Simulation summary

[PBEsol on HSE06 geometries] hexagonal lanthanum(III) oxide, Ti atom occupying a La lattice site, charge 0, spin 1/2, about Cs symmetry, nucleus: La with 7 O at 2.34 to 2.77 Å, 3.44 Å from the atom with the most spin (remark: hardly checked against measurements for such a metal; the isotropic part lacks core polarization): isotropic part of the ¹³⁹La hyperfine tensor = 37.2 MHz, anisotropic ¹³⁹La hyperfine coupling constant b (A∥ = a + 2b) = -0.45 MHz